Calculated properties

formula, case, theory, remark, result
α-cristobalite SiO2(101) with 4.9 single silanols per nm², "reaction O-H* + SiH(NMe2)3 → O-Si(NMe2)3* + H2 (first ligand exchange), 1.63 nm² cell", r2SCAN+rVV10, this method missed its lab check on barriers, ΔE‡ (from the adsorbed state) 1.78 eV; transition state energy with respect to the isolated reactants 0.79 eV; reverse reaction barrier relative to the adsorbed product state 2.74 eV; overall energy barrier including desorption (largest rise from any state to a later one) 1.78 eV
"clean strained Si(001)-(2×1), ε_∥ = +1.5%", "reaction BH3(g) → BH2* + H* (dissociative adsorption) at the two atoms of one dimer (bare Si and bare Si), A = 2.44 nm² per surface cell", HSE06-D3(BJ)//r2SCAN+rVV10, r2SCAN+rVV10 missed its lab check on barriers, "ΔE‡ (from the adsorbed state) 0.08 eV; transition state energy with respect to the isolated reactants -2.09 eV; reverse barrier height E_b,rev 0.02 eV"